DFT results

According to PET-MAD (a learned potential), a (11-22) grain boundary in Ru with S in hole 1 and its roomy atom taken out and its tight atom taken out has a segregation energy per defect of -1.01 eV and an excess volume of 1.15 Å.
According to r2SCAN meta-GGA, a Σ7(123) grain boundary in Rh with F in hole 1 has a segregation energy per defect of -1.68 eV and an excess volume of 0.654 Å.
According to HSE06 (on a learned potential's structure, mesh ang: 24), a Σ3(112) W grain boundary co-doped with H at interstitial position 3 and Si on the small-volume W site has a segregation energy per defect of -0.0400 eV.
According to r2SCAN meta-GGA, the Ir Σ11(113) grain boundary with O at interstitial sites 1 and 2 has a segregation energy per defect of -1.97 eV and an excess volume of 1.50 Å.
At the r2SCAN (on a learned potential's structure, grain ang: 18, mesh ang: 48, relaxed ang: 12) level, a Σ = 3 (112) boundary in tungsten with Si_W at the site of large free volume shows a segregation energy per defect of -0.35 eV.
At the PET-MAD (a learned potential) level, a Σ9(221) copper grain boundary with carbon in interstice 1, oxygen substituted at the spacious site and sulfur substituted at the tight site shows a segregation energy per defect of -0.52 eV, a grain boundary energy of -0.42 J m-2 and an excess volume of 1.93 Å.
At the r2SCAN meta-GGA level, a (10-11) grain boundary in Ru with P in hole 2 shows a segregation energy per defect of 0.0800 eV, a grain boundary energy of 0.66 J m-2 and an excess volume of 1.22 Å.
At the r2SCAN meta-GGA level, a Σ17(530) grain boundary in Cu, second form, with O in hole 1 shows a segregation energy per defect of -1.02 eV, a grain boundary energy of 0.869 J m-2, an excess volume of 0.628 Å and a GB resistance-area product (RA) of 0.502 fΩ m².